Task: estimate the HSE06 result for the Zr(Hf)–O(i) center in monoclinic HfO2 (charge -1, spin 1/2, about C1 symmetry, nucleus: Hf with 8 O at 2.05 to 2.32 Å, 2.18 Å from the atom with the most spin) (remark: this charge is never the stable one; the isotropic part lacks core polarization).
Answer: principal ¹⁷⁷Hf hyperfine value (smallest in size) -20.1 MHz, principal ¹⁷⁷Hf hyperfine value (middle in size) -21.0 MHz and principal ¹⁷⁷Hf hyperfine value (largest in size) -22.6 MHz

Task: estimate the HSE06 result for Mg on Hf's site next to Si on Hf's site in HfZrO4 (Pc) (polar orthorhombic phase, Hf and Zr in alternate (001) planes, charge -1, spin 1/2, about C1 symmetry, nucleus: Hf with 7 O at 2.04 to 2.20 Å, 2.04 Å from the atom with the most spin) (remark: this charge is never the stable one; the isotropic part lacks core polarization).
Answer: principal ¹⁷⁷Hf hyperfine value (smallest in size) -25.2 MHz, principal ¹⁷⁷Hf hyperfine value (middle in size) -26.4 MHz and principal ¹⁷⁷Hf hyperfine value (largest in size) -27.2 MHz